First-principles data

formula, symmetry, system, method, result
CuNi2Ru, P-6m2, "(11-20) facet, 3.8 Å film", PBEsol+SOC, net moment 0.26 μB/atom
SnSrS2, Pmn2_1, "(100) facet, 4.1 Å film", HSE, ionization energy 4.85 eV